DFT results

Within r2SCAN, RhCuAl4 in Cmmm (at 15 GPa) is found to have a distance from Al to its farthest first-shell neighbor of 2.881 angstrom and a ΔV/V0 of -9.726 %.

Within PBE, Al1 As1 In2 Sb2 in Pm (-0.5% biaxial strain in the (010) plane) is found to have a distance from Al to its farthest first-shell neighbor of 2.716 angstrom and a relative change in the (010) interplanar spacing of 0.328 %.

Al2 Ga2 O8 Sn1 in C2/m (+1% biaxial strain in the (001) plane) was studied in PBEsol, where its distance from Al to its farthest first-shell neighbor equals 2.049 angstrom and its relative change in the (001) interplanar spacing equals -0.618 %.

Al1 O3 Sc1 in Cm (+1.5% biaxial strain in the (100) plane) was studied in PBEsol, where its distance from Al to its farthest first-shell neighbor equals 2.155 angstrom and its relative change in the (100) interplanar spacing equals -1.867 %.

Within r2SCAN, ordered AlP0.25As0.75 in Pmm2 (+2.25% biaxial strain in the (001) plane) is found to have a distance from Al to its farthest first-shell neighbor of 2.485 angstrom and a relative change in the (001) interplanar spacing of -2.215 %.

Ga2AlN3 in Cc (-3% biaxial strain in the (001) plane) was studied in PBE, where its distance from Al to its farthest first-shell neighbor equals 1.900 angstrom and its relative change in the (001) interplanar spacing equals 1.218 %.

Within PBEsol, Al2 Ga1 Sb3 in Imm2 is found to have a distance from Al to its farthest first-shell neighbor of 2.671 angstrom.

AlB3N4 in Pm (-1% uniaxial strain along [100]) was studied in rev-vdW-DF2, where its distance from Al to its farthest first-shell neighbor equals 1.953 angstrom and its mean transverse strain ε_trans equals 0.114 %.

Al5 Cu3 in Pm (+2% uniaxial strain along [100]) was studied in PBE, where its distance from Al to its farthest first-shell neighbor equals 2.932 angstrom and its mean transverse strain ε_trans equals -0.610 %.

GaAl5P6 in Cm (+3% biaxial strain in the (100) plane) was studied in PBEsol, where its distance from Al to its farthest first-shell neighbor equals 2.394 angstrom and its relative change in the (100) interplanar spacing equals -3.161 %.

Within PBE, Al1 Cu2 Pt1 in C2/m (+2% uniaxial strain along [100]) is found to have a distance from Al to its farthest first-shell neighbor of 2.914 angstrom and a mean transverse strain ε_trans of -0.743 %.

Within PBE, ordered LiGa0.5Al0.5O2 in C2/m (+2% biaxial strain in the (001) plane) is found to have a distance from Al to its farthest first-shell neighbor of 1.974 angstrom and a relative change in the (001) interplanar spacing of -1.279 %.